Simulation summary

IrP3O9 [Cc, #9]; r2SCAN, with a whole hole; O K-edge XANES first-peak cross section (full core hole) 0.396 Mb; full-core-hole first-peak position in O 1s XAS 533.9 eV; O K-edge E_0 (first inflection, FCH) 533.4 eV; position of the most intense feature in the oxygen K-edge spectrum calculated with a full 1s hole 536.4 eV